Compound; System; Functional; Remark; Result
amorphous InGaZnO4 surface model (OH coverage = 6.9 nm⁻²); "band of the Ga-O stretch of OH bonded to Ga (the higher in wavenumber of 2 such; one mode per cell) at the reacting site before the step O-H* + TiCl4 → O-TiCl3* + HCl, supercell cross-section 1.2 nm²"; DFT-PBEsol; one small patch, and a learned potential made the glass; mean length of the stretching bonds 1.785 Å
hydroxylated monoclinic HfO2(-111) with terminal and bridging OH densities of 2.3 and 2.3 nm⁻² respectively; band of the Hf-O stretch of OH bonded to Hf (one mode per cell) at the reacting site before the step O-H* + Si(nPr)Cl3 → O-Si(nPr)Cl2* + HCl, supercell cross-section 1.3 nm²; r2SCAN+rVV10; -; "mean length of the stretching bonds 2.037 Å; Cartesian force constant between the bond's two atoms (along the bond) 12.6 eV/Å²"
Si(100)-(2×1):H with one H bonded to each Si of every dimer; "band of the C-H stretch of CH2 bonded to C and N (the highest in wavenumber of 4 such; one mode per cell) at the reacting site after the step Si-H* + Hf(NEt2)4 → Si-Hf(NEt2)3* + HNEt2, supercell cross-section 1.2 nm²"; r2SCAN+rVV10; the product may have lower forms; "mean length of the stretching bonds 1.094 Å; Cartesian force constant between the bond's two atoms (along the bond) 29.1 eV/Å²"
amorphous SiO2 with 4.1 OH per nm²; "band of the O-H stretch of hydrogen-bonded OH bonded to Si (the highest in wavenumber of 3 such; one mode per cell) at the reacting site after the step O-H* + SiMe3(OMe) → O-SiMe2(OMe)* + CH4, 1.5 nm² cell"; DFT-PBEsol; "one small patch, and a learned potential made the glass; the product may have lower forms"; mean length of the stretching bonds 1.003 Å
pristine Ir(111); "band of the antisymmetric N-C stretch of CH3 bonded to N (mixed with the rock of CH3 bonded to N; the higher in wavenumber of 2 such; 3 modes per cell) at the reacting site after the step Hf(NMe2)4 → Hf(NMe2)3* + NMe2*, supercell cross-section 1.0 nm²"; r2SCAN+rVV10; the product may have lower forms; "mean length of the stretching bonds 1.457 Å; Cartesian force constant between the bond's two atoms (along the bond) 19.1 eV/Å²; share of the named motion in the band 62 %"
fully passivated Ge(100)-2×1 with one SH on each dimer atom along one side of the row and one H on each along the other; band of the S-H stretch of weakly hydrogen-bonded SH bonded to Ge (one mode per cell) at the reacting site before the step S-H* + SiMe3(NMe2) → S-SiMe3* + HNMe2, supercell cross-section 1.3 nm²; rev-vdW-DF2; -; mean length of the stretching bonds 1.363 Å
pristine Rh(111); band of the C-O stretch of CO bonded to Ni and Rh (2 modes per cell) at the reacting site after the step Ni(CO)4 → Ni(CO)3* + CO*, supercell cross-section 1.0 nm²; r2SCAN+rVV10; the product may have lower forms; "mean length of the stretching bonds 1.167 Å; Cartesian force constant between the bond's two atoms (along the bond) 86.8 eV/Å²"
pristine Ni(111); band of the Ni-O stretch of O bonded to Mo and Ni (2 modes per cell) at the reacting site after the step MoO2Cl2 → MoO2Cl* + Cl*, supercell cross-section 0.8 nm²; DFT-PBEsol; the product may have lower forms; mean length of the stretching bonds 1.938 Å
β-Si3N4(0001) with 6.0 NH2 and 6.0 NH per nm²; "band of the C-C stretch of CH3 bonded to C (mixed with the antisymmetric Si-N stretch of NH bonded to two Si; the higher in wavenumber of 2 such; one mode per cell) at the reacting site after the step Ru(dmbd)(CO)3 → Ru(dmbd)(CO)2* + CO (dmbd = 2,3-dimethylbutadiene), 1.5 nm² cell"; r2SCAN+rVV10; the product may have lower forms; "mean length of the stretching bonds 1.499 Å; Cartesian force constant between the bond's two atoms (along the bond) 20.5 eV/Å²; share of the named motion in the band 25 %"
Si0.5Ge0.5(100) with each dimer bearing OH at its Si end and H at its Ge end, on alternating sides from dimer to dimer along the row; band of the Ge-H stretch of GeH bonded to three Si (one mode per cell) at the reacting site after the step O-H* + HfCl4 → O-HfCl3* + HCl, supercell cross-section 1.2 nm²; rev-vdW-DF2; "one random arrangement of the alloy; the product may have lower forms"; mean length of the stretching bonds 1.550 Å
pristine Ru(0001); "band of the antisymmetric C-H stretch of CH2 bonded to C and Zn (mixed with the antisymmetric C-H stretch of CH3 bonded to C; one mode per cell) at the reacting site before the step ZnEt* → Zn* + Et* (earlier: ZnEt2 dissociates at its bond to Et), supercell cross-section 1.0 nm²"; r2SCAN+rVV10; -; "mean length of the stretching bonds 1.096 Å; Cartesian force constant between the bond's two atoms (along the bond) 29.4 eV/Å²; share of the named motion in the band 63 %"
bare InP(110); "band of the Hf-P stretch of P bonded to Hf and three In (mixed with the symmetric Hf-Cl stretch of Cl bonded to Hf and In; motion of the slab's own bonds; one mode per cell) at the reacting site after the step HfCl4 → HfCl3* + Cl*, 1.5 nm² cell"; DFT-PBEsol; the product may have lower forms; mean length of the stretching bonds 2.480 Å
AlN(10-10), with one OH on each top Al and one H on each top N; band of the O-H stretch of weakly hydrogen-bonded OH bonded to Al (3 modes per cell) at the reacting site before the step O-H* + Hf(NMe2)4 → O-Hf(NMe2)3* + HNMe2, 0.9 nm² cell; rev-vdW-DF2; -; mean length of the stretching bonds 0.976 Å
O-covered W(110) (2×1, 0.5 ML, threefold hollows); "band of the antisymmetric W-O stretch of O bonded to Si and three W (the lower in wavenumber of 2 such; one mode per cell) at the reacting site after the step SiMe3(NMe2) → SiMe3* + NMe2*, supercell cross-section 1.1 nm²"; r2SCAN+rVV10; the product may have lower forms; "mean length of the stretching bonds 2.267 Å; Cartesian force constant between the bond's two atoms (along the bond) 2.4 eV/Å²; share of the named motion in the band 67 %"
bare Si0.25Ge0.75(001)-2×1; band of the Si-H stretch of SiH bonded to two Ge and Si (one mode per cell) at the reacting site after the step AsH3(g) → AsH2* + H* (at the two atoms of one dimer (bare Si and bare Si)), supercell cross-section 2.5 nm²; rev-vdW-DF2; the product may have lower forms; mean length of the stretching bonds 1.506 Å
hydroxylated α-Al2O3(0001), with 15.3 bridging OH per nm²; band of the O-H stretch of hydrogen-bonded OH bonded to two Al (one mode per cell) at the reacting site after the step Ru(dmbd)(CO)3 → Ru(dmbd)(CO)2* + CO (dmbd = 2,3-dimethylbutadiene), 1.4 nm² cell; DFT-PBEsol; the product may have lower forms; mean length of the stretching bonds 0.980 Å